{"compound": "La3AsS3", "space_group": "No. 11", "method": "SOGGA", "lowest optical phonon at the zone centre (negative if imaginary) [cm⁻¹]": 27.25}
{"compound": "RbKLiP (rubidium potassium lithium phosphide)", "space_group": "No. 186", "method": "PET-OMat-S (machine-learned potential)", "remark": "doubtful: it relaxed to a cell whose proportions differ from the given one's by over 8%", "lowest optical phonon at the zone centre (negative if imaginary) [cm⁻¹]": 27.84}
{"compound": "RbPbBi intermetallic", "space_group": "No. 186", "method": "N12", "lowest optical phonon at the zone centre (negative if imaginary) [cm⁻¹]": 22.04}
{"compound": "Y2AgZn4Ga3 intermetallic", "space_group": "No. 115", "method": "PBEsol", "lowest optical phonon at the zone centre (negative if imaginary) [cm⁻¹]": 63.18}
{"compound": "NiRb2BrCl2I", "space_group": "No. 38", "method": "PET-OMat-S (machine-learned potential)", "lowest optical phonon at the zone centre (negative if imaginary) [cm⁻¹]": 38.13}
{"compound": "Cd4SnTe5 (cadmium tin telluride)", "space_group": "No. 166", "method": "PET-OMat-S (machine-learned potential)", "lowest optical phonon at the zone centre (negative if imaginary) [cm⁻¹]": -34.68}
{"compound": "LaLuMn2Al6 intermetallic", "space_group": "No. 225", "method": "MACE-MPA-0 (machine-learned potential)", "lowest optical phonon at the zone centre (negative if imaginary) [cm⁻¹]": 35.24}
{"compound": "AuAl8 intermetallic", "space_group": "No. 139", "method": "EAM (force field)", "lowest optical phonon at the zone centre (negative if imaginary) [cm⁻¹]": 90.22}
{"compound": "ZrAgAl intermetallic", "space_group": "No. 189", "method": "HSE06", "lowest optical phonon at the zone centre (negative if imaginary) [cm⁻¹]": 94.28}
{"compound": "CaAuZn2Ga intermetallic", "space_group": "No. 107", "method": "HSE06", "lowest optical phonon at the zone centre (negative if imaginary) [cm⁻¹]": 53.59}
{"compound": "InAl3P4S12Se4", "space_group": "No. 1", "method": "SevenNet-0+D3(BJ) (machine-learned potential)", "lowest optical phonon at the zone centre (negative if imaginary) [cm⁻¹]": 47.32}
{"compound": "Ga3InSbAs3", "space_group": "No. 156", "method": "PET-OMat-S (machine-learned potential)", "lowest optical phonon at the zone centre (negative if imaginary) [cm⁻¹]": 31.19}